DFT results

According to GGA-PBEsol, La2Al2Ge (Cmcm) has a density of states within about 0.2 eV of the Fermi level of 0.750 states/eV per atom.
According to GGA-PBEsol, intermetallic CrRh2 (I4/mmm, #139) has a density of states within about 0.2 eV of the Fermi level of 0.979 states/eV per atom, a mean Fermi velocity of 4.469 10⁵ m/s, a shear modulus (Hill average) of 152.2 GPa, a Young's modulus (Hill average) of 388.2 GPa, an elastic constant C11 of 565.1 GPa and an elastic constant C12 of 104.6 GPa.
According to r²SCAN, intermetallic Ru5Pt4(110) (I4/mmm, #139) (11.5 Å thick) has a density of states within about 0.2 eV of the Fermi level of 0.977 states/eV per atom.
At the r2SCAN+D3(BJ) level, intermetallic YCuBi2(100) (P4/nmm, #129) (9.0 Å thick) shows a density of states within about 0.2 eV of the Fermi level of 0.441 states/eV per atom.
According to TASK, the (001) surface of rock-salt InSe (Fm-3m) (8.7 Å film) has a density of states within about 0.2 eV of the Fermi level of 0.371 states/eV per atom.
According to r²SCAN, intermetallic CaHf2Ir2(100) (I4/mmm, #139) (8.8 Å thick) has a density of states within about 0.2 eV of the Fermi level of 0.792 states/eV per atom.
At the SG4 level, intermetallic CaMg2Cu4(100) (I4/mmm, #139) (13.1 Å thick) shows a density of states within about 0.2 eV of the Fermi level of 0.438 states/eV per atom.
According to HISS, the (110) facet of titanium nitride Ti6N5 (C2/m, #12) (12.8 Å thick) has a density of states within about 0.2 eV of the Fermi level of 0.353 states/eV per atom.